DFT results

formula & system & method & remark & result \\
\hline
SiO$_{2}$ (amorphous, free surface OH: 1.4 nm⁻²) & etch step (*O)3SiF + HF(g) + NH3(g) → (*O)2SiF2 + *OH + NH3(g) (HF breaking the Si-O back bond, with NH3 as the proton's relay), at the Si atom initially bonded to one F (1.58 Å) and three O (1.63, 1.63, 1.65 Å), 1.65 Å bond cleaved, 1.45 nm² surface cell & r2SCAN+rVV10 & one patch of a glass that a learned potential made; one site of one small amorphous model; the saddle covers only a later part of the step; the surface is metastable, as it has a lower form & μ$_{⊥}$(TS) − μ$_{⊥}$(initial surface) per cell, positive toward the vacuum 0.91 e Å \\
H-covered Ge(111) with one adatom bound to each topmost Ge & etch step (*Ge)SiH2(OH) + HF(g) → *GeH + SiH2F(OH)(g) (HF breaking the last Si-Ge back bond), cell area 1.25 nm² & r2SCAN+rVV10 & - & μ$_{⊥}$(TS) − μ$_{⊥}$(initial surface) per cell, positive toward the vacuum -0.06 e Å; net charge on the reacting Ge atom at the transition state from Hirshfeld population analysis 0.00 e; net charge on the reacting Si atom at the transition state from Hirshfeld population analysis 0.36 e; net charge on the reacting F atom at the transition state from Hirshfeld population analysis -0.14 e; net charge on the reacting H atom at the transition state from Hirshfeld population analysis 0.05 e; outward surface dipole change per cell from before to after the step, with any gas-phase product removed 0.11 e Å \\